Relaxed structures from a DFT study of these cases:
- Ge in place of one Ti atom 1.0 Å below the Si-terminated C49-TiSi2(021) surface; axes a < c < b
- Ge in place of one Ti atom 1.3 Å below the Si-terminated C49-TiSi2(021) surface; axes a < c < b
- Ge in place of one Ti atom 4.2 Å below the Si-terminated C49-TiSi2(021) surface; axes a < c < b

They can include metastable forms, forms that only their symmetry keeps from distorting, and reference structures, such as a clean host or a free molecule. Many lattices were held, and may come from another functional. Learned potentials proposed many of the starting structures, and made any amorphous part.

A slab (1 Ge, 48 Si and 23 Ti atoms), relaxed in rev-vdW-DF2 with the first 24 atoms held:
72
Lattice="9.3262 0 0 -3.2944 8.7249 0 0 0 25.3" pbc="T T F"
Si 5.663 0.383 5.5
Si 7.674 3.291 5.5
Si 0.358 6.2 5.5
Si 3.088 2.163 5.871
Si 5.099 5.072 5.871
Si -2.217 7.98 5.871
Ti 8.273 0.728 6.526
Ti 0.958 3.636 6.526
Ti 2.968 6.545 6.526
Ti 5.544 2.615 6.798
Ti -1.771 5.523 6.798
Ti 0.239 8.431 6.798
Si 1.403 1.179 7.454
Si 3.414 4.087 7.454
Si 5.425 6.996 7.454
Si 6.144 0.051 7.824
Si 8.154 2.959 7.824
Si 0.839 5.868 7.824
Si 4.296 1.328 8.66
Si 6.307 4.237 8.66
Si -1.009 7.145 8.66
Si 9.037 0.2 9.031
Si 1.721 3.109 9.031
Si 3.732 6.017 9.031
Ti 6.914 1.672 9.695
Ti -0.405 4.578 9.7
Ti 1.605 7.483 9.695
Ti 2.177 0.646 10.012
Ti 4.185 3.552 10.012
Ti 6.191 6.466 10.009
Si 0.047 2.116 10.628
Si 2.058 5.026 10.628
Si 4.061 7.939 10.63
Si 4.788 0.988 10.998
Si 6.791 3.906 10.993
Si -0.529 6.809 10.993
Si 2.95 2.259 11.871
Si 4.962 5.164 11.871
Si -2.352 8.075 11.871
Si 7.674 1.156 12.206
Si 0.357 4.052 12.212
Si 2.356 6.955 12.206
Ti 5.561 2.609 12.857
Ti -1.792 5.537 12.857
Ti 0.251 8.417 12.857
Ti 4.828 7.408 13.119
Ti 0.806 1.583 13.152
Ti 2.825 4.504 13.152
Si 8.02 3.097 13.79
Si 0.663 5.945 13.79
Si 6.039 0.124 13.86
Si 3.49 1.885 14.191
Si 5.415 4.842 14.216
Si -1.891 7.766 14.215
Si 8.741 0.275 15.018
Si 1.661 3.15 15.003
Si 3.558 6.267 15.017
Si 6.358 2.112 15.393
Si 0.997 7.848 15.393
Si -1.065 5.035 15.479
Ti 2.191 0.644 16.029
Ti 4.192 3.539 16.029
Ti 6.086 6.539 16.024
Ti -0.483 2.548 16.237
Ti 1.467 5.368 16.237
Si 4.856 0.942 16.908
Si 6.71 3.898 17.016
Si -0.549 6.888 17.016
Si 9.133 0.135 17.317
Si 1.885 2.995 17.331
Si 3.828 5.95 17.317
Ge 3.474 8.344 18.104

A slab (1 Ge, 48 Si and 23 Ti atoms), relaxed in rev-vdW-DF2 with the first 24 atoms held:
72
Lattice="9.3262 0 0 -3.2944 8.7249 0 0 0 25.3" pbc="T T F"
Si 5.663 0.383 5.5
Si 7.674 3.291 5.5
Si 0.358 6.2 5.5
Si 3.088 2.163 5.871
Si 5.099 5.072 5.871
Si -2.217 7.98 5.871
Ti 8.273 0.728 6.526
Ti 0.958 3.636 6.526
Ti 2.968 6.545 6.526
Ti 5.544 2.615 6.798
Ti -1.771 5.523 6.798
Ti 0.239 8.431 6.798
Si 1.403 1.179 7.454
Si 3.414 4.087 7.454
Si 5.425 6.996 7.454
Si 6.144 0.051 7.824
Si 8.154 2.959 7.824
Si 0.839 5.868 7.824
Si 4.296 1.328 8.66
Si 6.307 4.237 8.66
Si -1.009 7.145 8.66
Si 9.037 0.2 9.031
Si 1.721 3.109 9.031
Si 3.732 6.017 9.031
Ti 6.913 1.672 9.695
Ti -0.407 4.577 9.705
Ti 1.606 7.484 9.694
Ti 2.179 0.647 10.007
Ti 4.184 3.55 10.008
Ti 6.195 6.464 10.008
Si 0.045 2.12 10.637
Si 2.055 5.025 10.634
Si 4.06 7.94 10.624
Si 4.788 0.988 10.998
Si 6.787 3.9 10.994
Si -0.52 6.81 10.996
Si 2.942 2.266 11.854
Si 4.952 5.165 11.851
Si -2.341 8.079 11.859
Si 7.672 1.153 12.211
Si 0.354 4.058 12.234
Si 2.357 6.962 12.21
Ti 5.552 2.593 12.875
Ti -1.771 5.52 12.856
Ti 0.261 8.434 12.866
Ti 0.814 1.586 13.147
Ti 4.842 7.406 13.091
Ti 2.812 4.504 13.153
Si 8.013 3.061 13.831
Si 0.688 5.976 13.827
Si 6.046 0.111 13.87
Si 3.434 1.922 14.181
Si 5.442 4.852 14.178
Si -1.85 7.733 14.189
Si 8.817 0.218 14.998
Si 1.582 3.178 15.022
Si 3.616 6.242 15.002
Si 6.239 2.171 15.429
Si -1.027 5.007 15.509
Si 0.996 7.931 15.467
Ti 2.135 0.666 15.973
Ti 4.143 3.647 15.95
Ti 6.141 6.493 15.971
Ti -0.562 2.444 16.303
Ti 1.495 5.419 16.278
Si 6.646 3.976 17.023
Si -0.556 6.896 17.037
Si 4.432 1.349 17.051
Ge 6.705 0.413 17.337
Si 1.9 3.028 17.348
Si 3.779 6.585 17.306
Si 5.93 8.684 17.324

A slab (1 Ge, 48 Si and 23 Ti atoms), relaxed in rev-vdW-DF2 with the first 24 atoms held:
72
Lattice="9.3262 0 0 -3.2944 8.7249 0 0 0 25.3" pbc="T T F"
Si 5.663 0.383 5.5
Si 7.674 3.291 5.5
Si 0.358 6.2 5.5
Si 3.088 2.163 5.871
Si 5.099 5.072 5.871
Si -2.217 7.98 5.871
Ti 8.273 0.728 6.526
Ti 0.958 3.636 6.526
Ti 2.968 6.545 6.526
Ti 5.544 2.615 6.798
Ti -1.771 5.523 6.798
Ti 0.239 8.431 6.798
Si 1.403 1.179 7.454
Si 3.414 4.087 7.454
Si 5.425 6.996 7.454
Si 6.144 0.051 7.824
Si 8.154 2.959 7.824
Si 0.839 5.868 7.824
Si 4.296 1.328 8.66
Si 6.307 4.237 8.66
Si -1.009 7.145 8.66
Si 9.037 0.2 9.031
Si 1.721 3.109 9.031
Si 3.732 6.017 9.031
Ti 6.912 1.673 9.696
Ti -0.402 4.58 9.706
Ti 1.605 7.481 9.694
Ti 2.173 0.646 10.015
Ti 4.186 3.55 10.008
Ti 6.194 6.468 10.008
Si 0.045 2.119 10.631
Si 2.061 5.026 10.63
Si 4.058 7.937 10.623
Si 4.781 0.981 10.996
Si 6.796 3.913 10.991
Si -0.524 6.811 11
Si 2.942 2.263 11.856
Si 4.96 5.166 11.858
Si -2.345 8.071 11.877
Si 7.671 1.154 12.201
Si 0.361 4.061 12.228
Si 2.354 6.955 12.208
Ti 5.549 2.612 12.831
Ti -1.781 5.538 12.873
Ti 0.259 8.42 12.882
Ti 2.824 4.508 13.149
Ti 4.831 7.398 13.101
Ti 0.803 1.58 13.151
Si 8.02 3.093 13.789
Si 0.676 5.963 13.831
Si 6.043 0.114 13.854
Si 3.46 1.897 14.174
Si 5.428 4.85 14.191
Si -1.894 7.76 14.236
Si 8.725 0.253 15.005
Si 1.623 3.164 14.992
Si 3.597 6.233 15.024
Si 6.3 2.129 15.33
Si 1.037 7.888 15.48
Si -1.059 5.019 15.559
Ti 4.154 3.559 15.946
Ti 2.178 0.671 16.037
Ti 6.085 6.53 16.06
Ti -0.521 2.506 16.21
Ti 1.492 5.394 16.303
Si 4.782 1.118 16.912
Si 6.594 3.849 16.994
Si -0.572 6.913 17.037
Si 8.995 0.091 17.32
Si 1.857 3.009 17.315
Si 3.79 6.116 17.325
Ge 6.939 1.514 18.31

A slab (1 Ge, 48 Si and 23 Ti atoms), relaxed in rev-vdW-DF2 with the first 24 atoms held:
72
Lattice="9.3262 0 0 -3.2944 8.7249 0 0 0 25.3" pbc="T T F"
Si 5.663 0.383 5.5
Si 7.674 3.291 5.5
Si 0.358 6.2 5.5
Si 3.088 2.163 5.871
Si 5.099 5.072 5.871
Si -2.217 7.98 5.871
Ti 8.273 0.728 6.526
Ti 0.958 3.636 6.526
Ti 2.968 6.545 6.526
Ti 5.544 2.615 6.798
Ti -1.771 5.523 6.798
Ti 0.239 8.431 6.798
Si 1.403 1.179 7.454
Si 3.414 4.087 7.454
Si 5.425 6.996 7.454
Si 6.144 0.051 7.824
Si 8.154 2.959 7.824
Si 0.839 5.868 7.824
Si 4.296 1.328 8.66
Si 6.307 4.237 8.66
Si -1.009 7.145 8.66
Si 9.037 0.2 9.031
Si 1.721 3.109 9.031
Si 3.732 6.017 9.031
Ti 6.911 1.666 9.697
Ti -0.404 4.578 9.693
Ti 1.609 7.488 9.697
Ti 2.171 0.642 10.001
Ti 4.188 3.559 10.001
Ti 6.196 6.463 10.026
Si 0.048 2.109 10.627
Si 2.065 5.027 10.627
Si 4.076 7.928 10.639
Si 4.781 0.993 10.988
Si 6.784 3.9 10.982
Si -0.525 6.817 10.982
Si 2.941 2.265 11.84
Si 4.993 5.138 11.94
Si -2.316 8.056 11.94
Si 7.676 1.144 12.221
Si 0.354 4.054 12.199
Si 2.367 6.956 12.221
Ti 5.538 2.62 12.837
Ti -1.769 5.521 12.827
Ti 0.232 8.435 12.837
Ti 0.806 1.608 13.123
Ti 2.802 4.494 13.123
Ti 4.842 7.399 13.172
Si 6.008 0.144 13.797
Si 8.002 3.066 13.783
Si 0.685 5.972 13.783
Si 3.462 1.905 14.163
Si 5.63 4.839 14.361
Si -1.812 7.566 14.361
Si 9.01 0.224 15.047
Si 1.602 3.191 14.977
Si 3.7 6.033 15.046
Si 6.291 2.067 15.408
Si -1.121 5.073 15.416
Si 1.014 7.926 15.409
Ti 2.169 0.724 15.974
Ti 4.11 3.531 15.974
Ti -0.571 2.574 16.228
Ti 1.412 5.442 16.229
Ti 3.532 8.304 16.255
Si 4.704 1.046 16.985
Si 6.588 3.945 16.953
Si -0.64 6.982 16.953
Si 1.789 3.062 17.305
Si 9.185 0.3 17.416
Si 3.697 5.842 17.414
Ge 6.002 6.603 17.901

A slab (1 Ge, 48 Si and 23 Ti atoms), relaxed in rev-vdW-DF2 with the first 24 atoms held:
72
Lattice="9.3262 0 0 -3.2944 8.7249 0 0 0 25.3" pbc="T T F"
Si 5.663 0.383 5.5
Si 7.674 3.291 5.5
Si 0.358 6.2 5.5
Si 3.088 2.163 5.871
Si 5.099 5.072 5.871
Si -2.217 7.98 5.871
Ti 8.273 0.728 6.526
Ti 0.958 3.636 6.526
Ti 2.968 6.545 6.526
Ti 5.544 2.615 6.798
Ti -1.771 5.523 6.798
Ti 0.239 8.431 6.798
Si 1.403 1.179 7.454
Si 3.414 4.087 7.454
Si 5.425 6.996 7.454
Si 6.144 0.051 7.824
Si 8.154 2.959 7.824
Si 0.839 5.868 7.824
Si 4.296 1.328 8.66
Si 6.307 4.237 8.66
Si -1.009 7.145 8.66
Si 9.037 0.2 9.031
Si 1.721 3.109 9.031
Si 3.732 6.017 9.031
Ti 6.908 1.666 9.703
Ti -0.403 4.579 9.7
Ti 1.608 7.486 9.696
Ti 2.17 0.643 10.006
Ti 4.187 3.556 10.003
Ti 6.197 6.468 10.017
Si 0.047 2.112 10.628
Si 2.068 5.023 10.628
Si 4.071 7.929 10.637
Si 4.774 0.992 10.995
Si 6.784 3.902 10.982
Si -0.525 6.818 10.984
Si 2.938 2.264 11.849
Si 4.977 5.151 11.898
Si -2.314 8.058 11.93
Si 7.675 1.152 12.218
Si 0.368 4.053 12.197
Si 2.362 6.945 12.21
Ti 5.52 2.642 12.842
Ti -1.766 5.52 12.826
Ti 0.233 8.423 12.856
Ti 0.802 1.607 13.135
Ti 2.814 4.501 13.135
Ti 4.838 7.398 13.14
Si 6.002 0.129 13.795
Si 8.01 3.09 13.793
Si 0.68 5.96 13.804
Si 3.438 1.902 14.177
Si 5.55 4.911 14.301
Si -1.846 7.556 14.349
Si 8.972 0.226 15.015
Si 1.597 3.187 14.995
Si 3.63 6.12 15.034
Si 6.3 2.079 15.24
Si -1.094 5.041 15.425
Si 1.031 7.9 15.406
Ti 2.14 0.672 16.027
Ti 4.087 3.569 15.983
Ti -0.576 2.505 16.207
Ti 1.42 5.429 16.257
Ti 3.524 8.393 16.284
Si 4.583 1.098 17.02
Si -0.564 6.998 17.015
Ge 6.136 5.138 17.155
Si 9.242 0.088 17.333
Si 1.773 3.029 17.32
Si 3.769 5.971 17.401
Si 6.369 2.625 17.524

A slab (1 Ge, 48 Si and 23 Ti atoms), relaxed in rev-vdW-DF2 with the first 24 atoms held:
72
Lattice="9.3262 0 0 -3.2944 8.7249 0 0 0 25.3" pbc="T T F"
Si 5.663 0.383 5.5
Si 7.674 3.291 5.5
Si 0.358 6.2 5.5
Si 3.088 2.163 5.871
Si 5.099 5.072 5.871
Si -2.217 7.98 5.871
Ti 8.273 0.728 6.526
Ti 0.958 3.636 6.526
Ti 2.968 6.545 6.526
Ti 5.544 2.615 6.798
Ti -1.771 5.523 6.798
Ti 0.239 8.431 6.798
Si 1.403 1.179 7.454
Si 3.414 4.087 7.454
Si 5.425 6.996 7.454
Si 6.144 0.051 7.824
Si 8.154 2.959 7.824
Si 0.839 5.868 7.824
Si 4.296 1.328 8.66
Si 6.307 4.237 8.66
Si -1.009 7.145 8.66
Si 9.037 0.2 9.031
Si 1.721 3.109 9.031
Si 3.732 6.017 9.031
Ti 6.921 1.66 9.703
Ti -0.417 4.587 9.7
Ti 1.618 7.481 9.703
Ti 2.177 0.641 10.018
Ti 4.191 3.554 10.018
Ti 6.199 6.46 9.994
Si 0.057 2.127 10.627
Si 2.052 5.012 10.627
Si 4.105 7.908 10.647
Si 4.776 0.997 10.981
Si 6.751 3.915 10.992
Si -0.552 6.843 10.992
Si 2.962 2.251 11.876
Si 4.961 5.268 11.925
Si -2.45 8.04 11.925
Si 7.675 1.211 12.203
Si 0.338 4.065 12.226
Si 2.305 6.934 12.203
Ti 5.555 2.601 12.858
Ti -1.762 5.516 12.86
Ti 0.256 8.426 12.858
Ti 0.829 1.605 13.143
Ti 2.813 4.475 13.143
Ge 4.647 7.532 13.522
Si 8.005 3.065 13.849
Si 0.687 5.97 13.849
Si 5.887 0.229 13.858
Si 3.486 1.888 14.236
Si 5.552 4.738 14.27
Si -1.745 7.674 14.27
Si 1.638 3.166 15.042
Si 9.069 0.316 15.117
Si 3.635 5.946 15.118
Si 6.311 2.114 15.52
Si -1.034 5.014 15.485
Si 0.979 7.891 15.52
Ti 2.163 0.693 16.078
Ti 4.137 3.548 16.078
Ti 6.156 6.491 16.08
Ti -0.53 2.551 16.318
Ti 1.448 5.411 16.318
Ti 3.516 8.315 16.256
Si 4.727 1.03 17.06
Si 6.7 3.998 17.072
Si -0.647 6.861 17.072
Si 9.168 0.138 17.423
Si 1.836 3.029 17.371
Si 3.836 5.916 17.423

A slab (1 Ge, 48 Si and 23 Ti atoms), relaxed in rev-vdW-DF2 with the first 24 atoms held:
72
Lattice="9.3262 0 0 -3.2944 8.7249 0 0 0 25.3" pbc="T T F"
Si 5.663 0.383 5.5
Si 7.674 3.291 5.5
Si 0.358 6.2 5.5
Si 3.088 2.163 5.871
Si 5.099 5.072 5.871
Si -2.217 7.98 5.871
Ti 8.273 0.728 6.526
Ti 0.958 3.636 6.526
Ti 2.968 6.545 6.526
Ti 5.544 2.615 6.798
Ti -1.771 5.523 6.798
Ti 0.239 8.431 6.798
Si 1.403 1.179 7.454
Si 3.414 4.087 7.454
Si 5.425 6.996 7.454
Si 6.144 0.051 7.824
Si 8.154 2.959 7.824
Si 0.839 5.868 7.824
Si 4.296 1.328 8.66
Si 6.307 4.237 8.66
Si -1.009 7.145 8.66
Si 9.037 0.2 9.031
Si 1.721 3.109 9.031
Si 3.732 6.017 9.031
Ti 6.887 1.684 9.686
Ti -0.427 4.596 9.686
Ti 1.607 7.485 9.676
Ti 2.176 0.645 9.992
Ti 4.172 3.561 9.996
Ti 6.185 6.473 9.996
Si 0.04 2.121 10.615
Si 2.046 5.033 10.611
Si 4.056 7.942 10.611
Si 6.759 3.924 10.976
Si 4.738 0.901 11.053
Si -0.453 6.883 11.053
Si 4.911 5.202 11.831
Si 2.954 2.218 11.874
Si -2.315 8.086 11.874
Si 7.67 1.162 12.181
Si 0.339 4.047 12.181
Si 2.242 7.047 12.217
Ti 5.514 2.631 12.828
Ti -1.797 5.545 12.827
Ti 0.791 1.602 13.148
Ti 2.794 4.523 13.115
Ti 4.799 7.423 13.115
Si 5.988 0.22 13.746
Si 0.626 5.954 13.746
Si 7.991 3.072 13.781
Si 3.436 1.837 14.17
Si 5.439 4.837 14.166
Si -1.788 7.77 14.169
Si 8.916 0.25 14.994
Si 1.631 3.205 14.994
Si 3.586 6.118 14.999
Ge 0.863 8 15.217
Si 6.29 2.138 15.429
Si -1.061 4.994 15.428
Ti 2.082 0.71 16.049
Ti 4.116 3.643 15.988
Ti 6.09 6.497 15.988
Ti 1.423 5.5 16.238
Ti 3.4 8.36 16.237
Ti -0.548 2.528 16.25
Si 4.6 1.322 17.001
Si 6.679 3.981 17.007
Si -0.893 6.862 17.001
Si 9.064 0.13 17.317
Si 1.797 3.108 17.317
Si 3.861 5.928 17.326
Si 1.128 7.818 17.807
